Simulation summary

GGA-PBEsol run on LaTi2Si2C [P4/mmm] finished: N(E) within ~0.2 eV of EF = 0.440 states/eV per atom, G_Hill = 97.94 GPa, Hill-averaged Young's modulus = 237.6 GPa, second-order elastic constant C11 = 295.0 GPa, second-order elastic constant C12 = 82.15 GPa, second-order elastic constant C13 = 64.41 GPa
DFT-LDA run on PbCdSn2Sb4 [I-4] finished: V/N = 35.8 Å³ per atom
SG4 run on Cu2ZrAs2 [P-3m1] finished: enthalpy of formation = -0.51 eV atom⁻¹
r2SCAN meta-GGA run on ordered Na0.75Li0.25Cl0.75Br0.25 [P4/mmm] finished: me* = 0.40 m0